We ran SCAN on SrHgSn2 in Cmcm and found that its density of states within about 0.2 eV of the Fermi energy is 0.321 states/eV per atom.
When MnCuZn6 in P4/mmm is calculated with r²SCAN, the density of states within about 0.2 eV of the Fermi energy is 0.252 states/eV per atom, the spin polarization near the Fermi level is -25.80 % and the max. atomic spin moment ms is 3.703 μB.
We ran GGA-PBEsol on Ti2Cr2C3N in R-3m and found that its density of states within about 0.2 eV of the Fermi energy is 0.446 states/eV per atom, its G_Hill is 189.6 GPa, its Young's modulus E in the Hill approximation is 474.1 GPa, its elastic constant C11 is 573.4 GPa, its elastic constant C12 is 187.6 GPa and its elastic constant C13 is 190.8 GPa.
We ran SCAN on YMn2Sn2 in I4/mmm (remark: not the ground state) and found that its density of states within about 0.2 eV of the Fermi energy is 0.525 states/eV per atom, its spin polarization near the Fermi level is -59.96 % and its max. atomic spin moment ms is 3.950 μB.
When VMoFe in P4/nmm (using the VCrFe cell parameters) is calculated with DFT-LDA, the density of states within about 0.2 eV of the Fermi energy is 0.796 states/eV per atom, the spin polarization near the Fermi level is -12.14 % and the max. atomic spin moment ms is 1.142 μB.
We ran rMS-RPBEl on EuNiSnGe2 in I4mm (using the CaNiSnGe2 cell parameters) and found that its density of states within about 0.2 eV of the Fermi energy is 0.588 states/eV per atom, its spin polarization near the Fermi level is 44.47 % and its max. atomic spin moment ms is 6.553 μB.
We ran DFT-LDA on MoVS2Se2 in P-6m2 and found that its density of states within about 0.2 eV of the Fermi energy is 0.599 states/eV per atom, its spin polarization near the Fermi level is -16.82 % and its max. atomic spin moment ms is 0.307 μB.
We ran HSE on CaNbB4 in P6/mmm and found that its density of states within about 0.2 eV of the Fermi energy is 0.269 states/eV per atom.
When GeSn6C in R3m (at 2 GPa) is calculated with MS0, the density of states within about 0.2 eV of the Fermi energy is 0.292 states/eV per atom.
When Rb3RhO4 in I4/mmm is calculated with revTPSS, the density of states within about 0.2 eV of the Fermi energy is 0.384 states/eV per atom, the spin polarization near the Fermi level is 99.59 % and the max. atomic spin moment ms is 0.929 μB.
We ran AM05 on Zr2TaC2 in C2/c and found that its density of states within about 0.2 eV of the Fermi energy is 0.401 states/eV per atom.
When FeCoPtNi5 in Pmm2 is calculated with WC, the density of states within about 0.2 eV of the Fermi energy is 1.091 states/eV per atom, the spin polarization near the Fermi level is -64.57 % and the max. atomic spin moment ms is 2.743 μB.
We ran GGA-PBEsol on BaNiCu2 in R3m ((0001)-plane biaxial strain: +1%) and found that its density of states within about 0.2 eV of the Fermi energy is 0.561 states/eV per atom, its mean Fermi velocity ⟨vF⟩ is 4.903 10⁵ m/s, its strain energy is 2.175 meV/atom and its direction-averaged in-plane stress σip (positive for tension) is 1.852 GPa.
When Fe2Co5Ni in I4/mmm (-3% uniaxial strain along [001], other dimensions held) is calculated with DFT-LDA, the density of states within about 0.2 eV of the Fermi energy is 1.485 states/eV per atom, the spin polarization near the Fermi level is 0.81 %, the max. atomic spin moment ms is 2.190 μB, the magnetocrystalline anisotropy per atom (positive favours an easy axis over an easy plane) is -0.037 meV/atom, the MAE density (easy axis if positive) is -0.599 MJ/m³ and the orbital moment m_orb of the most strongly magnetic element is 0.047 μB.
When NbAlMo6 in P4/mmm ((001)-plane biaxial strain: +3%) is calculated with rVV10, the density of states within about 0.2 eV of the Fermi energy is 0.996 states/eV per atom.
When NbWO4 in Cmmm is calculated with LAK, the density of states within about 0.2 eV of the Fermi energy is 0.484 states/eV per atom.